Calculated properties

1. HfCuScSe₄ (Imma), Ag_{Cu} center, 1 in every 4 substituted: HSE06 hybrid DFT calculated maximum gap around the Fermi energy 0.743 eV, calculated HOMO-LUMO gap 0.743 eV
2. ZrHf₂Sc₂ (R-3m), Hfᵢ (q = 0) center, 35-site supercell: r2SCAN meta-GGA largest atomic shift in the host crystal 2.342 Å
3. fcc Ir (Fm-3m): r2SCAN meta-GGA N(E) within ~0.2 eV of E_F 0.878 states/eV per atom, Fermi velocity averaged over the Fermi surface 8.159 10⁵ m/s
4. CsRbScAgF6 (R3): SevenNet-l3i5 (machine-learned potential) mean atomic volume 18.6 Å³ per atom
5. Cu₆CaAs₂ (P4/mmm): BEEF-vdW N(E) within ~0.4 eV of E_F 0.323 states/eV per atom
6. NbMoAl6 (C2/m): HSE06 hybrid DFT N(E) within ~0.2 eV of E_F 0.114 states/eV per atom, spin polarization ratio near the Fermi energy 12.61 %, maximum local spin moment 0.595 μ_B
7. Au₂AsPO₈ (P-4): GGA-PBEsol static relative permittivity 7.2
8. Cu₇Pt₃ (C2/m), (010) face, thickness t = 5.6 Å: HSE06 hybrid DFT calculated energy gap 0.00 eV
9. Al₂Ga₄PAs₅ (P1), As_{Al} (q = 0) center (site 1 of 2), 24-atom cell, chemical potentials of the pure elements: DFT-LDA (remark: doubtful: it includes the strain energy of another functional's geometry) ΔE_f 2.38 eV
10. Al₂Cu₄Ag (I4/mmm), (100) face, thickness t = 7.5 Å: HISS (remark: doubtful: it includes the strain energy of another functional's geometry) E_surf 1.53 J/m2
11. InScYN₃ (Pmmn), (010) face, thickness t = 7.1 Å: DFT-LDA (remark: doubtful: it includes the strain energy of another functional's geometry) E_surf 1.19 J/m2
12. silver(II) sulphate (I-4): DFT-LDA mean atomic volume 12.8 Å³ per atom
13. Pt4Ni5, (100) film, about 8 Å thick ({110} on the underlying cubic axes), with Cu for the outermost Ni: r2SCAN meta-GGA N(E) within ~0.2 eV of E_F 0.792 states/eV per atom, spin polarization ratio near the Fermi energy -38.20 %, maximum local spin moment 0.942 μ_B
14. Ru3Pt4NiAl4 (Cm), Au substituting for Pt (next to 3 Al and 5 Ru), 1 in 12: DFT-LDA (remark: doubtful: it includes the strain energy of another functional's geometry) substitutional energy 0.91 eV
15. Ba2ZnSi2O7 (C2/c), H substituting for O (site 4 of 4), 1 in 14: HSE06 hybrid DFT substitutional energy 6.10 eV
16. InCuCa (P-62m), (10-10) face, thickness t = 19.1 Å: r2SCAN+SOC vacuum work function 2.84 eV